Computed values

r²SCAN+D3(BJ) gives a neutral Sn monovacancy (site 4 of 4) in ZrSn₄S₂Se₈ (P3m1, No. 156) (periodic cell with 45 atoms) (remark: doubtful: the cell's symmetry or starting geometry may have kept it from a lower structure) a mean outward displacement of first-shell atoms from the defect site of -0.041 Å and a max. displacement of host atoms of 0.842 Å.
r2SCAN meta-GGA predicts that a neutral Mg monovacancy (site 1 of 3) in Mg₃CdZn₄O₈ (P3m1, No. 156) (periodic cell with 48 atoms) has a mean outward displacement of first-shell atoms from the defect site of 0.391 Å and a max. displacement of host atoms of 0.573 Å.
r2SCAN meta-GGA gives a neutral As-on-Al antisite (next to 2 As and 2 Sb) in InAl₃As₃Sb (C2, No. 5) (periodic cell with 48 atoms) a mean outward displacement of first-shell atoms from the defect site of 0.129 Å and a max. displacement of host atoms of 0.207 Å.
DFT (PBEsol) gives a neutral Ca-on-Ba antisite (site 1 of 3) in Ba₃Ca (C2/m, No. 12) (periodic cell with 32 atoms) a mean outward displacement of first-shell atoms from the defect site of -0.059 Å and a max. displacement of host atoms of 0.081 Å.
r2SCAN meta-GGA predicts that a neutral In monovacancy (11-fold site) in HfCoIn₅ (P4/mmm, No. 123) (periodic cell with 28 atoms) has a mean outward displacement of first-shell atoms from the defect site of -0.143 Å and a max. displacement of host atoms of 1.393 Å.
r2SCAN meta-GGA gives a neutral Ge monovacancy in V₆Ge₂P (P31m, No. 157) (periodic cell with 27 atoms) a mean outward displacement of first-shell atoms from the defect site of 0.007 Å and a max. displacement of host atoms of 0.233 Å.
r2SCAN meta-GGA gives a neutral Si vacancy (next to 2 Si, 4 Ta and 2 Ti) in TiTa2VSi8 (C2) (36-atom cell) a mean outward displacement of first-shell atoms from the defect site of -0.081 Å and a max. displacement of host atoms of 0.451 Å.
r2SCAN meta-GGA predicts that a neutral Si-on-Ni antisite in Sr₂NiSi₃ (Pmm2, No. 25) (periodic cell with 24 atoms) has a mean outward displacement of first-shell atoms from the defect site of 0.107 Å and a max. displacement of host atoms of 0.147 Å.